First-principles data

DFT-r2SCAN gives the (100) surface of Cd4ZnTe5 (I-4) (10.1 Å film) a surface energy γ of 0.52 J m-2.
DFT-HSE06 gives a film, in (110) orientation, of Nb5Pd4As4 (around 7 Å in thickness) a N(E) within ~0.2 eV of EF of 0.326 states/eV per atom.
DFT (LDA) gives the (110) face of RuIrO4 (I4_1md) (6.7 Å thick) (remark: doubtful: it includes the strain energy of another functional's geometry) a surface energy γ of 2.54 J m-2.
DFT-r2SCAN predicts that a film, in (110) orientation, of Au2Al (around 10 Å in thickness) has an electron work function of 4.63 eV.
HISS predicts that the (010) face of Ba3MoO6 (C2/m) (12.1 Å thick) (remark: doubtful: the cells may differ in a second way, such as a distortion that only some of them made, so their differences needn't come from the stated change) has a calculated minimum direct band gap of 4.479 eV.
rev-vdW-DF2 gives Y2PdGa7 (P-4m2) a N(E) within ~0.4 eV of EF of 0.314 states/eV per atom.
PET-OMat-S (machine-learned potential) gives a neutral Al vacancy (site 4 of 6) in Al6NP4As (Pm) (48-atom cell, from the pure elements) a ΔEf of 4.38 eV.
LAK predicts that SnGe (P-4m2) has a N(E) within ~0.4 eV of EF of 0.071 states/eV per atom.
SevenNet-0 (machine-learned potential) gives AlGaS3 (Cc) a compression modulus of 27 GPa.
DFT-r2SCAN gives a mercury substitutional on gold (Hg(Au)) (14-fold site) in Mg2Au3Ag3 (Immm) (1 out of 12) a unit-cell edge length a of 4.791 Å, a lattice parameter b of 4.792 Å, a c lattice constant of 12.30 Å, an average distance from the dopant site to its 14 nearest neighbors of 3.080 Å and a ΔV_atom/V_atom of 0.760 %.
optB88-vdW predicts that a rhenium substitutional on ruthenium (Re(Ru)) in double perovskite NaLa2RuO6 (1 out of 4) (remark: not the ground state; doubtful: it includes the strain energy of another functional's geometry) has a ΔE_sub of -2.50 eV.
DFT-PBEsol gives the (11-20) face of Cd3STe2 (P3m1) (4.4 Å thick) an electron affinity (EA) of 3.52 eV.
SevenNet-0 (machine-learned potential) gives Sr4SbTe2Cl (I4/mmm) a lowest q = 0 optical phonon frequency ν_opt (minus sign if imaginary) of -43.18 cm⁻¹.
DFT-HSE06 predicts that CoMg2In2 (P4/mmm) (remark: doubtful: the cell and its end members may not have kept one structure) has a CoIn4–CoMg4 mixing energy (Pm-3m endmembers as reference) of -70.16 meV atom⁻¹.
BEEF-vdW predicts that K2TlVSe4 (I-42m) has an electron effective mass m* of 1.21 m₀.
DFT-HSE06 predicts that Y substituting for V in CV2 (P-3m1) (1 in 18) has a N(E) within ~0.4 eV of EF of 0.394 states/eV per atom.